We ran GW (G₀W₀@r2SCAN) on Ba3SrTa2O9 in P-3m1 and found that its calculated minimum direct band gap is 5.63 eV, its quasiparticle renormalization factor Z at the VBM is 0.76, its CBM quasiparticle weight Z is 0.82, its calculated energy gap including spin-orbit interaction is 5.46 eV and its calculated direct gap Eg,dir with spin-orbit coupling included is 5.54 eV.

We ran r2SCAN on ZrNb2C3 in Immm and found that its elastic stiffness constant C44 is 175 GPa, its elastic stiffness constant C55 is 242 GPa and its elastic stiffness constant C66 is 180 GPa.

When (NO2)ClO4 in C2/c is calculated with r2SCAN+rVV10, the average Bader charge of N is 1.04 e, the average Bader charge of Cl is 3.35 e and the average Bader charge of O is -0.73 e.

When perovskite TmVO3 is calculated with r2SCAN+U, the average volume per atom is 10.9 Å3/atom.

When In2TaF8 in #2 is calculated with r2SCAN+rVV10, the N(EF) is 0.15 per eV per atom.

When Ca2Zn3Sn in #69 is calculated with r2SCAN, the average QTAIM atomic volume of Ca is 14.5 Å³, the average QTAIM atomic volume of Zn is 23.6 Å³ and the average QTAIM atomic volume of Sn is 35.4 Å³.

We ran r2SCAN+U on BaNiMo2O8 in #148 and found that its Ni quadrupolar coupling constant CQ (absolute value) is 1.02 MHz, its highest NQR transition frequency for Ni is 0.510 MHz, its principal EFG component Vzz at the Mo site is 11.3 ×10²¹ V/m², its quadrupole asymmetry parameter for molybdenum is 0.00, its Mo quadrupolar coupling constant CQ (absolute value) is 6.02 MHz and its highest NQR transition frequency for Mo is 1.81 MHz.

We ran r2SCAN on Pd3AgSb in #11 and found that its density of states at the Fermi energy including spin-orbit interaction is 0.34 per eV per atom.

We ran r2SCAN+U on Sr9Ni7O21 in #167 and found that its 3d orbital population per Ni atom (occupied states) is 8.0, its mean energy of the filled nickel 3d states measured from the valence band edge is -3.58 eV, its 2p orbital population per O atom (occupied states) is 5.1 and its mean energy of the filled oxygen 2p states measured from the valence band edge is -2.35 eV.

We ran r2SCAN on NaY3SiS7 in #173 and found that its splitting of the top two valence bands is 0.00 eV.

We ran r2SCAN+U+rVV10 on CsMnIn2Cl5 in #140 and found that its average volume per atom is 29.2 Å3/atom.

When Sr7Br2Cl12 in #174 is calculated with r2SCAN+rVV10 shifted to the HSE06 gap, the energy at which direct absorption first reaches 1 per micrometre is 6.09 eV, the calculated absorption onset relative to the band gap is 0.03 eV, the energy at which direct absorption first reaches 10 per micrometre is 6.58 eV, the absorption coefficient at 589 nm from direct transitions is 0.00 per μm and the theoretical maximum power conversion efficiency of a 0.5 μm thick solar cell from direct absorption is 0.0 %.

We ran r2SCAN+rVV10 on Cd3GeCl8 in #166 and found that its splitting of the top two valence bands is 1.10 eV.

We ran r2SCAN on Cu2Au7Ga2 in #12 and found that its interband ε2 at 0.5 eV is 119, its interband ε2 at 0.75 eV is 72, its interband ε2 at 1 eV is 47, its interband ε2 at 1.25 eV is 28, its interband ε2 at 1.5 eV is 17 and its interband ε2 at 2 eV is 9.7.

When RhAu2Zn4 in #139 is calculated with r2SCAN, the principal EFG component Vzz at the Zn site is 5.41 ×10²¹ V/m², the quadrupole asymmetry parameter for zinc is 0.70, the Zn quadrupolar coupling constant CQ (absolute value) is 16.0 MHz and the highest NQR transition frequency for Zn is 4.44 MHz.

We ran r2SCAN on Ba3Sc2TaO9 in #164 and found that its 5p orbital population per Ba atom (occupied states) is 5.9, its DOS-weighted average of E − EF over occupied Ba 5p states is -10.42 eV, its 3d orbital population per Sc atom (occupied states) is 1.2, its DOS-weighted average of E − EF over occupied Sc 3d states is -2.25 eV, its 5d orbital population per Ta atom (occupied states) is 2.4 and its DOS-weighted average of E − EF over occupied Ta 5d states is -3.34 eV.

When TbNiGe3 in #65 is calculated with r2SCAN, the bulk elastic modulus is 108 GPa.

When Gd2GeO4(CO3) in #2 is calculated with r2SCAN, the magnetic moment per atom is 0.00 Bohr magnetons per atom.

When C12H12CoN8 in P21/c is calculated with r2SCAN+rVV10 shifted to the HSE06 gap, the n∞ is 1.89, the high-frequency dielectric constant ε∞ is 3.56, the refractive index at 589 nm is 1.94, the long-wavelength birefringence is 0.526, the optical birefringence at 589 nm is 0.578 and the Abbe number is 22.

When La3Au2Zn4 in C2/m is calculated with r2SCAN, the smallest zinc–zinc separation d_min is 2.59 Å, the nearest-neighbour bond length d(Au–Zn) is 2.68 Å and the nearest-neighbour bond length d(La–Zn) is 3.21 Å.

We ran r2SCAN on Fe3PdP4 in Pm and found that its saturation magnetisation μ_0M_s is 0.057 T and its degree of spin polarisation at the Fermi energy is 27 %.

We ran r2SCAN+rVV10 on CsScThSe5 in #63 and found that its principal EFG component Vzz at the Cs site is 4.41 ×10²¹ V/m², its quadrupole asymmetry parameter for cesium is 0.19, its Cs quadrupolar coupling constant CQ (absolute value) is 0.365 MHz, its highest NQR transition frequency for Cs is 0.078 MHz, its principal EFG component Vzz at the Sc site is 1.47 ×10²¹ V/m² and its quadrupole asymmetry parameter for scandium is 0.84.

When Sc3Cu4Ga2 in #12 is calculated with r2SCAN, the formation enthalpy is -0.42 eV/atom.

We ran r2SCAN on MgNi4Ge6 in #121 and found that its nearest-neighbour bond length d(Ni–Ge) is 2.32 Å and its nearest-neighbour bond length d(Mg–Ni) is 2.79 Å.